rock-salt cadmium sulfide, Gd_Cd, 1-in-16 replacement
functional: optPBE-vdW
remark: doubtful
total spin magnetic moment of the cell: 6.678 μ_B
max. atomic spin moment m_s: 6.720 μ_B

Cs2ZrBr5I (I4mm, no. 107), V_I (q = 0), supercell size: 36 atoms
functional: PBEsol
total spin magnetic moment of the cell: 1 μ_B
max. atomic spin moment m_s: 0.192 μ_B

4H-silicon carbide, Co_i (q = 0), supercell size: 72 atoms
functional: N12
total spin magnetic moment of the cell: 1 μ_B
max. atomic spin moment m_s: 0.592 μ_B

MgSnF6 (R-3), Sb substituting for Sn, 1 in 4
functional: optB86b-vdW
total spin magnetic moment of the cell: 1 μ_B

SrTa2O6 (Pnma), Na substituting for Sr, 1 in 4
functional: LDA
total spin magnetic moment of the cell: 0.974 μ_B
max. atomic spin moment m_s: 0.123 μ_B

PtN2 (platinum pernitride) (Pa-3, no. 205), Mn_Pt, doped with 25% manganese
functional: LDA
total spin magnetic moment of the cell: 3 μ_B
max. atomic spin moment m_s: 2.804 μ_B

Be3Zn3SeTe5 (P3m1, no. 156), B_Be (site 1 of 3), 1-in-9 replacement
functional: PBEsol+D3(BJ)
remark: doubtful
total spin magnetic moment of the cell: 0.369 μ_B
max. atomic spin moment m_s: 0.031 μ_B

Ba3Mn2WO9 (P-3m1, no. 164), V_Mn (q = 0), supercell size: 30 atoms
functional: BEEF-vdW
total spin magnetic moment of the cell: 9.001 μ_B
max. atomic spin moment m_s: 2.766 μ_B

KNaGdTaO5 (P4/nmm, no. 129), S_O (4-fold site), 1-in-20 replacement
functional: EV93
total spin magnetic moment of the cell: 28 μ_B
max. atomic spin moment m_s: 6.749 μ_B

Sr6SiSn2 (P31m, no. 157), V_Sn (q = 0), supercell size: 27 atoms
functional: LDA
remark: doubtful
total spin magnetic moment of the cell: 0.245 μ_B
max. atomic spin moment m_s: 0.004 μ_B

Sb2Se2Te (R-3m, no. 166), antimony-site vanadium, 1-in-14 replacement
functional: r²SCAN+rVV10
total spin magnetic moment of the cell: 2 μ_B
max. atomic spin moment m_s: 2.265 μ_B

La2Y3LuO9 (P3m1, no. 156), V_La (q = 0) (site 1 of 2), supercell size: 45 atoms
functional: LDA
total spin magnetic moment of the cell: 2.999 μ_B
max. atomic spin moment m_s: 0.342 μ_B

scheelite-type yttrium orthovanadate, Zn_V, 1-in-4 replacement
functional: PBEsol
total spin magnetic moment of the cell: 3 μ_B
max. atomic spin moment m_s: 0.509 μ_B

tetragonal SrTiO3 (I4/mcm), Ag substituting for Ti, 1 in 8
functional: BEEF-vdW
remark: doubtful
total spin magnetic moment of the cell: 0.111 μ_B
max. atomic spin moment m_s: 0.030 μ_B

TlAlI4 (P21/c), Te substituting for I (site 1 of 4), 1 in 16
functional: PBEsol
total spin magnetic moment of the cell: 1 μ_B
max. atomic spin moment m_s: 0.366 μ_B

thoreaulite (Ta2SnO6), Nb_Sn, 1-in-4 replacement
functional: r2SCAN
total spin magnetic moment of the cell: 3 μ_B
max. atomic spin moment m_s: 1.240 μ_B

PbFAt, Ag substituting for Pb in a sheet, 1 in 8
functional: r2SCAN
remark: doubtful
total spin magnetic moment of the cell: 0.111 μ_B
max. atomic spin moment m_s: 0.021 μ_B

SrSiO3 (strontium metasilicate) (Pm-3m, no. 221), Ce_Sr, 1-in-8 replacement
functional: PBEsol
remark: doubtful
total spin magnetic moment of the cell: 1.477 μ_B
max. atomic spin moment m_s: 1.061 μ_B

Mn5Al8 (R3m, no. 160), Cu_Al (next to 8 Al and 4 Mn), 1-in-16 replacement
functional: r2SCAN
remark: doubtful: the cells may be in different spin or electronic states, so their differences needn't come from the stated change
total spin magnetic moment of the cell: 19.66 μ_B

K4MnBr6 (R-3c), neutral Mn vacancy, 44-atom cell
functional: PBEsol
total spin magnetic moment of the cell: 13 μ_B
max. atomic spin moment m_s: 4.186 μ_B

LiBaSb (P63/mmc), Zn substituting for Li, 1 in 8
functional: PBEsol
remark: doubtful
total spin magnetic moment of the cell: 0.200 μ_B
max. atomic spin moment m_s: 0.013 μ_B

YF3 (yttrium fluoride) (P-3c1, no. 165), V_F (q = 0) (next to 6 F and 3 Y), supercell size: 24 atoms
functional: LDA
total spin magnetic moment of the cell: 1 μ_B
max. atomic spin moment m_s: 0.093 μ_B

Ca2BiI (R-3m, no. 166), V_I (q = 0), supercell size: 28 atoms
functional: mTASK
total spin magnetic moment of the cell: 1 μ_B
max. atomic spin moment m_s: 0.010 μ_B

ScNbO4 (scandium niobate) (Pnc2, no. 30), Mo_Nb, 1-in-4 replacement
functional: PBEsol+SOC
total spin magnetic moment of the cell: 0.994 μ_B
max. atomic spin moment m_s: 0.730 μ_B
magnitude of the largest atomic orbital magnetic moment: 0.055 μ_B

Ba3NiO4 (R-3c, no. 167), Ge_Ni, 1-in-4 replacement
functional: PBEsol
total spin magnetic moment of the cell: 6 μ_B
max. atomic spin moment m_s: 1.229 μ_B

SiS2-type beryllium bromide, Se_Br, doped with 12.5% selenium
functional: r²SCAN+rVV10
total spin magnetic moment of the cell: 1 μ_B
max. atomic spin moment m_s: 0.509 μ_B

Mg2Sn2GeO8 (C2/m, no. 12), Ga_Sn, 1-in-4 replacement
functional: r2SCAN
total spin magnetic moment of the cell: 1 μ_B
max. atomic spin moment m_s: 0.571 μ_B

ZrTiGe4O12 (C2, no. 5), Li_i (q = 0), supercell size: 36 atoms
functional: r2SCAN
total spin magnetic moment of the cell: 1 μ_B
max. atomic spin moment m_s: 0.685 μ_B

corundum-type V2O3 (R-3c), P substituting for O, 1 in 24
functional: HSE06
total spin magnetic moment of the cell: 31 μ_B
max. atomic spin moment m_s: 1.679 μ_B

BN (boron nitride) (P-6m2, no. 187), V_B (q = 0) (site 2 of 2), supercell size: 48 atoms
functional: rVV10
total spin magnetic moment of the cell: 3 μ_B
max. atomic spin moment m_s: 0.405 μ_B

Ag2Cr2SiS6 (C2/m, no. 12), Br_S (3-fold site), 1-in-18 replacement
functional: PBEsol
remark: not the ground state
total spin magnetic moment of the cell: 17 μ_B
max. atomic spin moment m_s: 2.587 μ_B

FrLiWO4 (I-4), neutral O interstitial, 28-atom cell
functional: LAK
total spin magnetic moment of the cell: 2 μ_B
max. atomic spin moment m_s: 1.506 μ_B